Calculated properties

When ordered Mg0.25Hg0.25Zn0.5S (I-42m) is calculated with DFT (r2SCAN), the average second-order on-site IFC of Mg atoms is 117 N/m, the average second-order on-site IFC of Hg atoms is 77 N/m, the average second-order on-site IFC of Zn atoms is 101 N/m and the average second-order on-site IFC of S atoms is 137 N/m.

We ran r²SCAN+rVV10 on 3R-molybdenum(IV) sulfide and found that its average second-order on-site IFC of Mo atoms is 420 N/m and its average second-order on-site IFC of S atoms is 210 N/m.

When MgBeO2 (Pna21) is calculated with DFT (r2SCAN), the average second-order on-site IFC of Mg atoms is 229 N/m, the average second-order on-site IFC of Be atoms is 240 N/m and the average second-order on-site IFC of O atoms is 262 N/m.

When SrSiTeO6 (P312) is calculated with DFT (r2SCAN), the average second-order on-site IFC of Sr atoms is 108 N/m, the average second-order on-site IFC of Si atoms is 456 N/m, the average second-order on-site IFC of Te atoms is 823 N/m and the average second-order on-site IFC of O atoms is 279 N/m.

We ran r²SCAN+rVV10 on beta-potassium ditelluride (P63/mmc) and found that its average second-order on-site IFC of K atoms is 28 N/m and its average second-order on-site IFC of Te atoms is 61 N/m.

We ran r²SCAN+U on Ba4NiSbO8 (Cmmm) and found that its average second-order on-site IFC of Ba atoms is 116 N/m, its average second-order on-site IFC of Ni atoms is 241 N/m, its average second-order on-site IFC of Sb atoms is 546 N/m and its average second-order on-site IFC of O atoms is 140 N/m.

We ran r²SCAN+rVV10 on Ca5MgTe6 (C2/m) and found that its average second-order on-site IFC of Ca atoms is 66 N/m, its average second-order on-site IFC of Mg atoms is 32 N/m and its average second-order on-site IFC of Te atoms is 74 N/m.

We ran r²SCAN+rVV10 on bromine nitrate (NO3Br) (P212121) and found that its average second-order on-site IFC of N atoms is 882 N/m, its average second-order on-site IFC of Br atoms is 119 N/m and its average second-order on-site IFC of O atoms is 378 N/m.

When K2SrNi(NO2)6 (Fm-3) is calculated with r²SCAN+U, the average second-order on-site IFC of K atoms is 18 N/m, the average second-order on-site IFC of Sr atoms is 110 N/m, the average second-order on-site IFC of Ni atoms is 206 N/m, the average second-order on-site IFC of N atoms is 688 N/m and the average second-order on-site IFC of O atoms is 361 N/m.

When TaPd5Cu2 (I4/mmm) is calculated with DFT (r2SCAN), the average second-order on-site IFC of Ta atoms is 136 N/m, the average second-order on-site IFC of Pd atoms is 158 N/m and the average second-order on-site IFC of Cu atoms is 101 N/m.

When Sr4BiO6 (R-3c) is calculated with DFT (r2SCAN), the average second-order on-site IFC of Sr atoms is 104 N/m, the average second-order on-site IFC of Bi atoms is 312 N/m and the average second-order on-site IFC of O atoms is 86 N/m.

When MgTeO4 (Cmmm) is calculated with DFT (r2SCAN), the average second-order on-site IFC of Mg atoms is 175 N/m, the average second-order on-site IFC of Te atoms is 722 N/m and the average second-order on-site IFC of O atoms is 253 N/m.